1. amorphous SiO2 with 4.1 OH per nm², reaction [C2H3O2]* + Ru(acac)3 → acac* + [C2H3O2]Ru(acac)2 (Ru(acac)3 = tris(acetylacetonato)ruthenium) at a full inhibitor layer of acetic acid (bound by AcOH + OH* → C2H3O2* + H2O; 3.4 per nm²), less one molecule per cell,, 1.45 nm² cell: r2SCAN+rVV10 (remark: not checked against measurements; crowded by its periodic images; one patch of a glass that a learned potential made; the slab has a lower form) E$_{a}$ from the adsorbed state 2.25 eV
2. Pca2₁ Hf$_{0.5}$Zr$_{0.5}$O$_{2}$ with 6.25% Cr on cation sites, compensated by vacancies on 1.56% of O sites, stress-free, single Hf$_{15}$Zr$_{15}$Cr$_{2}$O$_{63}$ special quasirandom structure, collective polarization reversal through the nonpolar tetragonal intermediate: HSE06 on r2SCAN+rVV10 geometries (remark: the tetragonal structure is distorted) calculated electronic band gap (at the transition state) 3.75 eV
3. gas-phase dissociation SnEt2Cl2 → SnEtCl2 + C2H5: r2SCAN-D4//ωB97X-D3(BJ) (remark: not checked against measurements) bond strength (BDE, 0 K) 2.35 eV
4. HF/fluorinated In$_{2}$O$_{3}$(111) (bixbyite, 4.5 HF per nm² adsorbed on a surface with 3.4 bridging F per nm²), 1.78 nm^2 surface supercell: rev-vdW-DF2//r2SCAN+rVV10 (remark: a rebuilt layer, which a real surface needn't reach) change in the vacuum level from the unmodified surface, with potentials aligned deep in the slab 0.42 eV
5. gaseous SiF3(hfac), name: trifluoro(hexafluoroacetylacetonato)silane: ωB97X-D3(BJ) zero-point energy E$_{ZP}$ 2.137 eV
6. amorphous mixed oxide of indium, gallium and zinc in the atomic proportions 5:1:3, O atom (bonded to 3 In; 3.06 Å from the defect) at an O vacancy (charge 0; the missing O was bonded to 3 In; nearest metals In at 2.0 Å, Zn at 2.2 Å, In at 2.4 Å, In at 2.5 Å and In at 2.9 Å): HSE06 on r2SCAN geometries (remark: such values missed their lab check; a learned potential made the glass; the structure isn't a minimum in HSE06; it may ionize in a larger cell) electric quadrupole coupling constant C_Q of the O-17 nucleus 3.98 MHz
7. clean Co(0001), inhibitor layer of aniline (bound by aniline → C6H6N* + ½ H2), simulation cell cross-section 1.47 nm²: rev-vdW-DF2//r2SCAN+rVV10 (remark: r2SCAN+rVV10 missed its lab check on layers' densities and losses) incremental reaction energy per molecule from 0 to 0.7 molecules per nm² -1.46 eV, incremental reaction energy per molecule from 0.7 to 1.4 molecules per nm² -1.13 eV, incremental reaction energy per molecule from 1.4 to 2 molecules per nm² -0.98 eV, incremental reaction energy per molecule from 2 to 2.7 molecules per nm² -0.35 eV
8. tetragonal (P42/nmc) ZrO2 with In on 12.5% of the cation sites and compensating vacancies on 3.12% of the O sites, stress-free, one quasi-random Zr28In4O62 cell: r2SCAN+rVV10 ECN(In) 6.2, average bond length l$_{av}$ of In 2.194 Å, ECN(Zr) 6.7, average bond length l$_{av}$ of Zr 2.156 Å, ECN(O) 3.4, average bond length l$_{av}$ of O 2.159 Å